DFT results

Na4TaO4 (I4/m, tetragonal) was studied in LAK (remark: doubtful), where its density of states within about 0.2 eV of the Fermi level equals 0.050 states/eV per atom. Co2PtNiSi4 (Pm, monoclinic) (+2.4% strain along the [010] axis, no transverse cell relaxation) was studied in GGA-PBEsol, where its density of states within about 0.2 eV of the Fermi level equals 0.221 states/eV per atom, its energy relative to the unstrained cell equals 5.094 meV/atom and its uniaxial stress, positive in tension equals 5.869 GPa. Within rSCAN, TaSi4C5 (Imm2, orthorhombic) is found to have a density of states within about 0.2 eV of the Fermi level of 0.180 states/eV per atom. BaPbV2Se6 (P-6m2, hexagonal) (P = 2 GPa) was studied in GGA-PBEsol, where its density of states within about 0.2 eV of the Fermi level equals 0.801 states/eV per atom, its spin polarisation near the Fermi level equals 73.87 % and its largest spin moment on one atom equals 0.996 μB.